Computed values

MgSnTeO₆ (space group P3̄1c, #163) | r2SCAN meta-GGA | specific heat at constant volume at 298 K 0.442 J/g·K
MnNbO4 (space group C2/m) | r²SCAN+U | specific heat at constant volume at 298 K 0.530 J/g·K
AgAl₅Te₈ (space group P4̄2m, #111) | r²SCAN+rVV10 | specific heat at constant volume at 298 K 0.258 J/g·K
CsHoS₂ (space group R3̄m, #166) | r²SCAN+rVV10 | specific heat at constant volume at 298 K 0.260 J/g·K
ScIn₃S₆ (space group P2₁/m, #11) | r2SCAN meta-GGA | specific heat at constant volume at 298 K 0.394 J/g·K
Pd(BF₄)F (space group P4/n, #85) | r2SCAN meta-GGA | specific heat at constant volume at 298 K 0.602 J/g·K
VO2 (space group I4/m) | r²SCAN+U | specific heat at constant volume at 298 K 0.650 J/g·K
rubidium hexafluoroarsenate(V) (RbAsF₆) (space group R3̄, #148) | r2SCAN meta-GGA | specific heat at constant volume at 298 K 0.577 J/g·K
BaGa₂As₂O₇ (space group R32, #155) | r2SCAN meta-GGA | specific heat at constant volume at 298 K 0.427 J/g·K
delafossite AgRhO₂ | r2SCAN meta-GGA | specific heat at constant volume at 298 K 0.315 J/g·K
BaSr₂CuF₈ (space group P1̄, #2) | r2SCAN meta-GGA | specific heat at constant volume at 298 K 0.508 J/g·K
Na₆ZnS₄ (space group P6₃mc, #186) | r2SCAN meta-GGA | specific heat at constant volume at 298 K 0.775 J/g·K